Mo$_{2}$RuSe$_{4}$ in P$\bar{1}$, #2, substitutional Re on the Mo site (site 1 of 2), 1 in 8 by HSE06 -> computed max. energy gap near E$_{F}$ 0.777 eV, computed E$_{LUMO}$ − E$_{HOMO}$ 0.000 eV; vs expt.: undoped Mo2RuSe4 (Chevrel phase, R-3): band gap = 1.3 eV
ordered Zr$_{0.5}$Ti$_{1.5}$N(010) in Amm2, #38, 13.9 Å film by MS1 -> work function 3.5 eV
Na2MgAlF7 in Imma, neutral Na vacancy (4-fold site), 44-atom cell, from the pure elements by r2SCAN -> formation energy 7.2 eV
Sc4AgCu2Al in R-3m by r2SCAN+SOC -> N(E) within ~0.4 eV of E$_{F}$ 0.718 states/eV per atom
O$_{6}$Ti$_{2}$U(010) in C2/m, #12, 5.6 Å film by PBEsol -> mean nearest-neighbor separation 1.913 Å, slab thickness between the outermost nuclei 4.579 Å, closest atom–atom distance 1.803 Å
Ge$_{4}$NiPt$_{3}$Ti$_{4}$ in P$\bar{4}$m2, #115 by PBEsol -> formation energy -0.8 eV atom⁻¹
PdY$_{3}$Zn$_{2}$(110) in P4/mmm, #123, 7.5 Å film by PBEsol -> work function 3.4 eV
Li$_{2}$NbO$_{3}$ in C2/m, #12, substitutional In on the Nb site, 1 in 6 by PBEsol -> substitution energy E$_{sub}$ 2.8 eV
InGa3TeSe3 in Cm, sheet, 2 layers by r2SCAN+D3(BJ) -> harmonic mean of the directional hole effective masses 0.255 m0
AlPd$_{2}$Pt(101) in I4/mcm, #140, 8.9 Å film by PBEsol -> surface energy σ 1.8 J m⁻²
Hf$_{2}$SSe$_{5}$Ta, neutral S-on-Se antisite (site 2 of 5) in a sheet, 27-atom cell by LDA (remark: doubtful) -> work function 5.2 eV
SrZn2P2 in I4/mmm by r2SCAN+D4 -> atomic volume 20 Å3/atom
cesium hexafluoroiodate(V) in R$\bar{3}$, #148, substitutional S on the F site, 1 in 18 by PBEsol -> total magnetic moment per cell 1 μB, maximum atom-resolved spin moment 0.220 μB
AsSc$_{5}$Te$_{5}$ in C2/m, #12 by PET-OMat-S (machine-learned potential) -> bulk modulus B 54 GPa
Cr$_{2}$Ti in Fd$\bar{3}$m, #227, substitutional Na on the Cr site, 1 in 16 by PBEsol -> N(E) within ~0.4 eV of E$_{F}$ 0.946 states/eV per atom
TiTlSn in P21/m by r2SCAN -> atomic volume 24 Å3/atom
HfTiSnS6, neutral Ti vacancy in a sheet, 36-atom cell, from the pure elements by MACE-MPA-0 (machine-learned potential) (remark: doubtful) -> formation energy 5.3 eV
B2 iron monosilicide, substitutional Sb on the Fe site, 1 in 16 by r2SCAN -> N(E) within ~0.4 eV of E$_{F}$ 0.422 states/eV per atom, spin polarisation in the vicinity of the Fermi level 50.56 %, total magnetic moment per cell 2.925 μB, maximum atom-resolved spin moment 0.776 μB
SbScO3 in R3m by HSE06 -> computed VBM–CBM gap 4.7 eV
LaPdAgAl2 in Cmm2 by r2SCAN -> a-axis length 6.182 Å, lattice constant b 18.74 Å, lattice parameter c 10.66 Å
Ge$_{3}$Sb$_{2}$Se$_{3}$Te$_{3}$ in Cm, #8, substitutional Cu on the Ge site (site 2 of 3), 1 in 9 by LDA -> N(E) within ~0.4 eV of E$_{F}$ 0.251 states/eV per atom
ordered CoGa$_{0.5}$Al$_{0.5}$, (110) film, about 8 Å thick, with Mn for the outermost Al by HSEsol -> magnetic moment 1.0 Bohr magnetons per atom
Cu$_{2}$Ga$_{2}$LaMg in P$\bar{3}$m1, #164 by PBEsol -> N(E) within ~0.2 eV of E$_{F}$ 0.605 states/eV per atom, modulus of rigidity (Hill average) 46.80 GPa, Young's modulus (Voigt–Reuss–Hill average) 118.4 GPa, c$_{11}$ 163.3 GPa, c$_{12}$ 61.91 GPa, c$_{13}$ 45.10 GPa
MgPb3S4 in R-3m, (11-20) surface, 4.0 Å film by r2SCAN -> computed smallest valence-to-conduction band gap at the same k-point 2.786 eV
ordered AlP$_{0.4}$Sb$_{0.6}$(11$\bar{2}$0) in R3m, #160, 8.3 Å film by rMS-RPBEl -> computed smallest valence-to-conduction band gap at the same k-point 1.291 eV
Sr3Cr2O8 in R-3m by HSE06 -> maximum atom-resolved spin moment 1.051 μB
MgCdSi2P4 in I-4, B substituting for Si (site 1 of 2), 1 in 8 by rSCAN (remark: doubtful: it includes the strain energy of another functional's geometry) -> substitution energy E$_{sub}$ 1.8 eV
Na$_{2}$Pb$_{2}$S$_{3}$ in C2/m, #12 by HSE06 -> closest atom–atom distance 2.660 Å
ordered WS$_{0.5}$Se$_{1.5}$ in Imm2, #44, neutral Li interstitial, 24-atom cell by r2SCAN -> computed E$_{LUMO}$ − E$_{HOMO}$ 0.000 eV
Cu10Sn5Te13I2 in P1, far pair by r2SCAN -> pair interaction energy E$_{int}$ (negative values indicate attraction) -0.095 eV
RuSbP in Pmn21, neutral Ru vacancy, 24-atom cell, from the pure elements by PET-MAD-S 1.6 (machine-learned potential) -> formation energy 3.1 eV
N$_{3}$Ti$_{2}$W$_{2}$ in I4/mmm, #139, substitutional C on the N site (next to 4 Ti and 2 W), 1 in 15 by r2SCAN+SOC -> N(E) within ~0.4 eV of E$_{F}$ 0.353 states/eV per atom